Calculated properties

Ba3TaAs3O [Pnma], (001) surface, ending in Ba3As over 2 As, from the bulk band edges / r2SCAN+rVV10 / conduction band minimum below the vacuum level: 2.08 eV
rhombohedral Al6Ca10Ge9(01-12) [R-3m], Al termination above Ge, from the bulk band edges / r2SCAN / conduction band minimum below the vacuum level: 3.28 eV
rhombohedral CaSrO2(10-14) [R-3m], CaSrO2 termination above CaSrO2, from the bulk band edges / HSE06 / conduction band minimum below the vacuum level: -0.24 eV
Ba2PdF6 [Cmce], (100) surface, ending in half a plane of Pd over 2 F, from the bulk band edges / HSE06 / conduction band minimum below the vacuum level: 4.27 eV